Ba2InRh3O8 (R3m) | PBEsol (remark: doubtful) | static dielectric constant ε_0: 13.7
LiAgAl2Se4 (I-4) | PBEsol | static dielectric constant ε_0: 8.4